Calculations on one CH4 molecule in OSG network (SiCOH) of composition Si27C18O45H54 with 1.5 silicon atoms per CH3 group (in one cell's bottleneck (nearest atom of the empty glass 1.4 Å from its center), at the TS, where the tightest contact is H···H at 2.01 Å) with r2SCAN+rVV10 (remark: the glass is a bond-switching model; what the saddle joins is unconfirmed; the barrier is only a lower bound for its path; one of the path's saddles is unconfirmed, so the barrier may be too low; a lower path may be missing) yield a net Bader charge on the molecule of 0.01 e, a longest intramolecular bond length of 1.092 Å, a Δr_max of the host atoms of 2.26 Å and a strain energy E_strain of the host glass of 0.46 eV.
With CCSD(T) with measured sublimation enthalpies, we obtain for the reaction Rh(EtCp)(CO)2(g) + 37/4 O2(g) → Rh(s) + 7 CO2(g) + 2 CO(g) + 9/2 H2O(g) an enthalpy change of the reaction at 298 K of -40.17 eV.
Calculations on a Cl atom (bonded to Zr; accepting an H bond from N; one of 3 alike) of intact adsorbed ZrCl4 on β-Si3N4(0001) slab terminated by 6.0 NH2 and 6.0 NH per square nanometer of surface (surface coverage 0.67 nm⁻²) with r2SCAN+rVV10 yield a Cl-Zr bond distance of 2.38 Å, an accepted H-bond length (H···acceptor, N donor) of 2.59 Å and a height h above the top non-H atom of the adsorbate-free slab of 2.2 Å.
With rev-vdW-DF2, we obtain for the reaction MoCp(CO)3* → Mo(CO)3* + (Cp)* on Mo(110) (remark: this method puts whole depositions too far uphill) a reaction energy relative to isolated adsorbed species, without coadsorbate interactions of 0.39 eV.